crystal; case; functional; remark; result
substrate-free ZrO₂ film with a thickness of 8 cation layers, cut parallel to the (110) plane of the polar Pca21 crystal; c as the polar axis, biaxial strain of -3%, no adsorbates; HSE06 on r²SCAN+rVV10 geometries; "not checked against measurements; it may have no barrier to the lower form; only metastable; the k-mesh can miss a band edge"; "ionisation energy on the higher-vacuum-level side 6.60 eV; ionisation energy on the lower-vacuum-level side 5.70 eV; electron affinity (E_vac − EC), higher-E_vac face 2.20 eV; EEA on the low-vacuum-level side of the slab 1.29 eV; computed bandgap (counting any surface states) 4.4 eV"
substrate-free HfO₂ film with a thickness of 6 cation layers, cut parallel to the (100) plane of the polar Pca21 crystal; polar axis along c, 2 HF adsorbed on each surface per 25 Å² cell; one-shot HSE06 on r²SCAN+rVV10 orbitals and geometries; "not checked against measurements; sensitive to the arrangement of H; the k-mesh can miss a band edge"; "E_vac − E_VBM averaged over both surfaces 8.46 eV; mean of the top- and bottom-surface EAs 2.17 eV; computed bandgap (counting any surface states) 6.3 eV"
a free-standing (001) film of 4 cation layers cut from polar orthorhombic (Pca21) Hf0.5Zr0.5O2; polar axis c, Hf and Zr in alternate planes, bare, faces named by its polarization as cut; r²SCAN+rVV10; "not checked against measurements; the film left that phase as it relaxed, and what it became depends on the search; the k-mesh can miss a band edge"; "ionisation energy EI on the P+ side 7.34 eV; ionisation energy I of the surface with negative bound charge 7.35 eV; electron affinity (EA) on the face with positive polarisation charge 3.21 eV; electron affinity of the negative polar surface 3.21 eV; computed bandgap (counting any surface states) 4.1 eV"
(0001) slab in vacuum with 4 cation layers cleaved from bulk wurtzite AlN (space group P6_3mc); 2×2 lateral cell of 33 Å², positive face decorated with OH⁻ and negative face with H⁺, 3 per face per cell; HSE06 on r²SCAN+rVV10 geometries; "this method missed its lab check; sensitive to the arrangement of H; the k-mesh can miss a band edge"; "bulk-referenced IP on the positive side of the polarization 6.18 eV; E_vac − E_VBM(bulk) at the negative polar surface 4.97 eV"